| crystal | space group | system | method | remark | result |
|---|---|---|---|---|---|
| product complex for the gas-phase ligand-exchange reaction CoCl₂ + Zn(C₂H₅)₂ → Co(C₂H₅)Cl + Zn(C₂H₅)Cl | - | quartet PES | PBE0-D3(BJ)//ωB97X-D3(BJ) | not checked against measurements | enthalpy at 298 K relative to the separated reactants -124.1 kJ/mol |
| sphalerite zinc selenide | - | Er-on-Zn substitution (ErZn), chemical potentials referenced to the elemental phases | r²SCAN with HSE06 band edges | the guest's 4f shell is frozen; not checked against measurements | formation energy with Fermi level in mid gap -1.81 eV; most stable charge with Fermi level in mid gap 1 e |
| cubic nickel monoaluminide (NiAl) | Pm-3m | Os in solid solution, chemical potentials bounded by the elemental phases or spontaneous vacancy formation, competing compounds not considered | PBEsol on r²SCAN geometries | the same calculation in r2SCAN missed its lab check; this route is in doubt | equilibrium activation energy of diffusion by Al vacancies, from its most stable site (Ni-rich) 3.22 eV; equilibrium activation energy of diffusion by Al vacancies, from its most stable site (Al-rich) 6.57 eV |
| amorphous oxide with a metal composition of In:Ga:Zn = 1:2:1 | - | O atom (bonded to 1 In and 2 Ga; to 2 In and 1 Ga without the defect; 3.23 Å from the defect) at an O vacancy (charge +2; the missing O was bonded to 2 In, 1 Ga and 1 Zn; nearest metals Ga at 2.1 Å, In at 2.3 Å, Zn at 2.6 Å, In at 3.1 Å and Zn at 3.3 Å) | r2SCAN | such values missed their lab check; a learned potential made the glass | quadrupole coupling C_Q of ¹⁷O -4.80 MHz; field-gradient asymmetry η 0.82 |
| the aqueous cleavage of the Si-O bond of SiF-O at a corner of the cube Si8O12, whose other corners bear H (a cluster model of SiO2) by HF | - | 3 further explicit waters, etchant at 1 mol/L, associative path | PBE0-D3(BJ)/SMD//B3LYP-D4 | this method missed its lab check; the change with temperature is unreliable | log10 of the Eyring rate per bond in s⁻¹ (80 °C, 1 mol/L of etchant) 1.3 |
| cubic rhodium metal (Rh) | Fm-3m | Ni solute atom at an Rh lattice site, coherent TB on (111), | PBEsol on r²SCAN geometries | not checked against measurements; this method finds another magnetic state | segregation energy (on the site nearest the fault plane, negative if bound) -0.051 eV; segregation energy (on the site near the fault that is lowest in r2SCAN, but not in this method, negative if bound) -0.017 eV |
| W on Ga's site near the interface of amorphous Al2O3 on β-Ga2O3(-201) | - | 2.3 Å into the β-Ga2O3 from interface 1 | HSE06 | one site in one model; shallow levels aren't counted | stable charge with the Fermi level at the VBM of β-Ga2O3 3 e; stable charge with the Fermi level at the CBM of β-Ga2O3 0.00 e |
| wurtzite gallium nitride | - | Al–B defect pair (AlGa–BGa), charge +1, Cs symmetry, local vibrational mode: the 3rd highest of 10 found about its light atoms, mostly of atoms other than the defect's B and Al | r2SCAN | further local modes may be missing | harmonic wavenumber 803 cm-1 |
| amorphous Ga-Zn oxide (Ga:Zn = 5:1) | - | Ga atom (bonded to 5 O; 3.04 Å from the defect) at an O vacancy holding two H (charge +2; as one H on metal and a hydroxyl; the missing O was bonded to 3 Ga; nearest metals Ga at 1.6 Å, Ga at 2.6 Å, Ga at 3.0 Å, Ga at 3.3 Å and Ga at 3.3 Å) | r2SCAN | such values missed their lab check; a learned potential made the glass | quadrupole coupling C_Q of ⁷¹Ga -15.4 MHz; field-gradient asymmetry η 0.28 |
| a-Al₂O₃ terminated by OH at an areal density of 7.2 nm⁻² | - | band of the O-H stretch of hydrogen-bonded OH bonded to two Al (the lower in wavenumber of 2 such; one mode per cell) at the reacting site before the step O-H* + HfCl4 → O-HfCl3* + HCl, lateral cell size 1.1 nm² | rev-vdW-DF2 | one small patch, and a learned potential made the glass; other bonds also changed, which the equation doesn't show | mean length of the stretching bonds 0.996 Å |
| monoclinic gallium(III) oxide | - | Si–Zn defect pair (SiGa–ZnGa), charge +1, spin 1/2, on the Ga site with 4 O at a mean 1.84 Å and the Ga site with 4 O at a mean 1.84 Å, about C1 symmetry, nucleus: Si with 4 O at 1.63 to 1.66 Å, part of the defect, 4.72 Å from the atom with the most spin | PBEsol on HSE06 geometries | the isotropic part lacks core polarization | isotropic ²⁹Si hyperfine coupling a 0.30 MHz; axial ²⁹Si hyperfine coupling b (A∥ = a + 2b) -0.12 MHz |
| O vacancy near the interface of Al-doped HfO₂/SiO₂ on Si(001) | - | 0.2 Å into the amorphous HfO2 from interface 3, the second interface of SiO2 with HfO2, total charge 0, reaction: the O vacancy + H2 → 2 H on its cations | HSE06 | one path at one site in one model; not checked against measurements | energy of the initial state relative to the neutral site alone and H2 in the gas 0.03 eV; energy of the transition state relative to the neutral site alone and H2 in the gas 0.41 eV; energy of the final state relative to the neutral site alone and H2 in the gas 0.07 eV |
| gas-phase ion-pair formation e⁻ + SeMe(NEt2) → Se(NEt2)⁺ + CH3⁻ + e⁻ | - | - | CCSD(T)//ωB97X-D3(BJ) | not checked against measurements | thermochemical threshold energy at 0 K 9.55 eV |
| the gas-phase protolysis SiH2INH2 + NH3 → SiH2(NH2)2 + HI | - | - | ωB97X-D3(BJ) | - | Si-N distance (new bond in the first product) 1.71 Å; Si-N Mayer bond order (new bond in the first product) 1.17; Hirshfeld charge on the Si in the first product 0.39 e; H-I distance (new bond in the second product) 1.61 Å; H-I Mayer bond order (new bond in the second product) 0.99 |
| non-crystalline In-Ga oxide of metal composition In:Ga = 1:5 | - | Ga atom (neighbours O at 1.83, 1.97, 1.99, 2.00, 2.08 and 2.26 Å; nearest metal Ga at 2.83 Å; 2.69 Å from the defect) at interstitial H (charge +1; as a hydroxyl; nearest metals Ga at 2.4 Å, Ga at 2.6 Å, Ga at 2.7 Å, In at 2.8 Å and In at 2.9 Å) | r²SCAN ΔSCF | not checked against measurements; a learned potential made the glass; without the cell's charged background, about 0.2 eV higher per unit of positive charge | core-level Ga 2p binding-energy shift (relative to its element's mean in the defect-free film) -0.08 eV |
| bare Ni(111) slab | - | surface Ni atom (bonded to 9 Ni, and to N of the adsorbate; 0.1 Å above the adsorbate-free surface's top heavy atom; one of 3 alike) beside the adsorbed product of the step Ti(NMe2)4 → Ti(NMe2)3* + NMe2*, areal coverage of 1.20 per square nanometer | RPBE ΔSCF on r²SCAN+rVV10 geometries | its lab check passed, but had no case like this; its calibration, in a metal, may not carry over; the product may have lower forms; about the mean of a spin-split line | core-level Ni 2p3/2 binding energy (from the Fermi level, calibrated to one measured line) 852.13 eV |
| hexagonal zinc oxide (ZnO) | P6₃mc | wurtzite phase, strained uniaxially along the (0001) normal, zero transverse strain | r2SCAN | - | distance between the Zn-O neighbours that the load stretches most (at 13.5% tensile strain) 2.206 Å; distance between the Zn-O neighbours that the load stretches most (at 15% tensile strain) 2.278 Å; distance between the Zn-O neighbours that the load stretches most (at 18% tensile strain) 2.611 Å |
| monoclinic zirconium dioxide | P2₁/c | Pd-on-Zr substitution (PdZr), total magnetic moment 1 μB for q = -1 and 0 μB for q = -2, metastable configuration at q = -1 | r2SCAN | such values missed their lab check | emission width at 0 K (electron capture at charge -1) 0.51 eV |
| amorphous oxide with a metal composition of In:Ga:Zn = 3:1:1 | - | In atom (bonded to 5 O; to 6 O without the defect; 2.84 Å from the defect) at an O vacancy holding one H (charge -1; as H on metal; the missing O was bonded to 2 In and 2 Zn; nearest metals Zn at 1.7 Å, Zn at 1.9 Å, In at 2.4 Å, Zn at 2.5 Å and Ga at 3.2 Å) | LAK on r²SCAN geometries | such values missed their lab check, which had only other elements; a learned potential made the glass; it may ionize in a larger cell; metals trap two of the electrons, and in HSE06 such forms are almost never as stable as charge +1; includes a lasting rearrangement of the glass | quadrupole coupling C_Q of ¹¹⁵In -96 MHz |
| second saddle point along the reaction coordinate for Ti–O cleavage by HF₂⁻ in water (TiO₂ modeled as a TiF₃-OTi(OH)₃ cluster) | - | 3 further explicit waters, etchant at 1 mol/L, a path on which the metal first binds the new group; at this point: Ti-F forms and H transfer | ωB97M-V/SMD//B3LYP-D4 | - | Ti-O Wiberg bond order (bond to the leaving group) 1.1 |
| gas-phase protonolysis TS for SiF₂I₂ + HI → SiFI₃ + HF | - | on the singlet potential energy surface | ωB97X-D3(BJ) | - | H-F distance (forming bond) 1.05 Å; H-F Mayer bond order (forming bond) 0.60 |
| non-crystalline In-Zn oxide of metal composition In:Zn = 1:5 | - | Zn atom (bonded to 4 O; 2.58 Å from the defect) at interstitial H (charge +1; as a hydroxyl; nearest metals Zn at 2.4 Å, Zn at 2.4 Å, Zn at 2.5 Å, Zn at 2.6 Å and Zn at 2.7 Å) | LAK on r²SCAN geometries | such values missed their lab check; a learned potential made the glass; includes a lasting rearrangement of the glass | quadrupole coupling C_Q of ⁶⁷Zn 19.5 MHz |
| diffusion of the pair of substitutional S and a vacancy on Al sites along the Σ5 (310)[001] symmetric tilt grain boundary in CsCl-type IrAl | - | - | RPBE | not checked against measurements; a path might leave an antisite behind | migration barrier (along [1-30]) 4.32 eV; migration barrier in the easiest direction minus the bulk's -0.25 eV; migration barrier in the easiest direction minus the bulk's, plus the segregation energy -2.13 eV |
| (101) surface of α-cristobalite SiO₂ bearing 2.4 trimethylsiloxy and 2.4 OH groups per nm² | - | etch step (*O)Si(CH3)3 + HF(g) + MeOH(g) → (*O)SiF(CH3)2 + CH3OH(g) + CH4(g) (HF replacing CH3, with MeOH as the proton's relay), lateral cell area of 1.63 nm² | transition-state theory on RPBE//r²SCAN+rVV10 | r2SCAN+rVV10 missed its lab check on barriers | log10 of the rate constant of crossing the barrier in s⁻¹ (from the adsorbed state, 25 °C) -24.4; log10 of the rate constant of crossing the barrier in s⁻¹ (from the adsorbed state, 250 °C) -8.8 |